PBEsol run on MgZn6Se7 in No. 160 finished: elastic Debye temperature = 264.9 K
PBEsol run on Sr2K2AsPO8 in No. 38 finished: elastic Debye temperature = 406.1 K
LDA run on CsScO2 in P63/mmc finished: elastic Debye temperature = 432.4 K
HISS run on Hf2GaC in No. 166 finished: elastic Debye temperature = 401.7 K
PET-OMAD-S (machine-learned potential) run on InGa4Sb5 in Imm2 finished: elastic Debye temperature = 222.2 K
r2SCAN run on KAuS in Cmcm finished: elastic Debye temperature = 138.2 K
PBEsol run on TiSiS4 in No. 141 finished: elastic Debye temperature = 488.4 K
PBEsol run on MgLa2Zn in No. 225 finished: elastic Debye temperature = 224.3 K
PBEsol run on CsKLa2O4 in No. 187 finished: elastic Debye temperature = 297.9 K
PBEsol run on Li2PbBr4 in No. 12 finished: elastic Debye temperature = 105.4 K
PBEsol run on Ca2AsP7 in No. 1 finished: elastic Debye temperature = 327.6 K
PBEsol run on InGa3Sb2As2 in No. 160 finished: elastic Debye temperature = 261.8 K
PET-OMat-S (machine-learned potential) run on Cr4IrRh3 in No. 139 finished: elastic Debye temperature = 474.5 K
PBEsol run on MgMoBr6 in No. 148 finished: elastic Debye temperature = 215.2 K
GFN1-xTB (tight binding) run on InGaAl3P5 in No. 44 finished: elastic Debye temperature = 391.0 K
PBEsol run on Mg3Zn2HgS6 in No. 156 finished: elastic Debye temperature = 276.9 K